First-principles data

melt-quenched amorphous (SnO₂)₀.₈(In₂O₃)₀.₀₈₁(ZnO)₀.₁₁₉
functional: r²SCAN+rVV10
remark: a learned potential made the glass; this method failed its lab check; its conductivities tend to be low
Allen-Feldman thermal conductivity at 600 K: 0.934 W/(m K)

melt-quenched amorphous Ga₃₀Ge₁₀Te₄₄Se₁₆
functional: r²SCAN+rVV10
remark: a learned potential made the glass; this method failed its lab check; its conductivities tend to be low
Allen-Feldman thermal conductivity at 100 K: 0.148 W/(m K)
Allen-Feldman thermal conductivity at 150 K: 0.156 W/(m K)
Allen-Feldman thermal conductivity at 200 K: 0.160 W/(m K)
Allen-Feldman thermal conductivity at 250 K: 0.162 W/(m K)
Allen-Feldman thermal conductivity at 400 K: 0.164 W/(m K)
Allen-Feldman thermal conductivity at 500 K: 0.164 W/(m K)